Computed values

formula; symmetry; system; experiment; method; remark; result
Bi4S3Te3; C2/m, #12; 2D sheet, 2-layer; -; hybrid DFT (HSE06); -; EA 4.88 eV
Au2CuSn; P4mm, #99; (110) facet, 10.1 Å thick film; -; DFT (PBE); -; D(E) averaged from about 0.2 eV below to about 0.2 eV above E_F 0.383 states/eV per atom
CsLaCdN2; Cmc21, #36; (100) facet, 7.4 Å thick film; -; PET-MAD-S 1.6 (machine-learned potential); -; surface energy 0.77 J/m^2
Sn3PtS6Se2; P1, #1; -; -; PBE+D3(BJ); -; "cell parameter a 3.683 Å; length of lattice vector b 6.373 Å; unit cell dimension c 11.81 Å"
NbWSSe3; Pm, #6; -; -; DFT-LDA; doubtful: it includes the strain energy of another functional's geometry; heat of formation -0.83 eV/atom
ZB InP; -; (110) facet, 8.3 Å thick film; electron affinity = 4.38 eV (single crystal, (110) face, photoelectric threshold minus gap); HSE06@PBE; -; EA 3.66 eV
Sn3PbO4; -; 2D sheet; -; r2SCAN+rVV10; doubtful; EA 2.70 eV
gamma-MoC; P-6m2; (11-20) surface, 7.3 Å film; -; DFT (PBE); -; "average nearest-neighbor distance 2.117 Å; film thickness (nucleus to nucleus) 5.639 Å; closest atom–atom distance 2.033 Å"
VO2; -; slab cut parallel to the (100) plane, ca. 9 Å thick, outermost oxygen exchanged for selenium; -; DFT (PBEsol); -; work function 5.22 eV
RhCo2NiAl4; P4/mmm, #123; -; -; MACE-MPA-0 (machine-learned potential); -; V/N 12.2 Å^3/atom
LuFeAlO4; Cm; -; -; DFT (r2SCAN); -; computed VBM–CBM gap 0.00 eV
alpha-CuGaO2; -; (11-20) facet, 8.9 Å thick film; -; DFT (r2SCAN); -; surface energy 1.18 J/m^2
SnSi3Ge4; Amm2; As substituting for Ge (next to 4 Si), 1 in 16; -; vdW-DF-cx; -; computed HOMO-LUMO energy gap ΔE_HL 0.000 eV
gamma-CuTi-type ZrAg; -; substitutional palladium impurity at the silver site (Pd_Ag), 1/16 substitution; -; DFT (r2SCAN); -; substitutional energy -1.13 eV
Ga2SeS; P-6m2, #187; substitutional tin impurity at the gallium site (Sn_Ga) (next to 1 Ga and 3 Se), 1/16 substitution; -; PBE+D3(BJ); -; "cell parameter a 3.717 Å; unit cell dimension c 15.62 Å; avg. dopant–NN distance (4 neighbors) 2.634 Å; volumetric strain based on volume per atom 1.034 %"
LaCu2InO4; C2/m, #12; -; -; SevenNet-l3i5 (machine-learned potential); without LO-TO splitting; highest phonon wavenumber at q = 0 (without LO–TO splitting) 631 cm⁻¹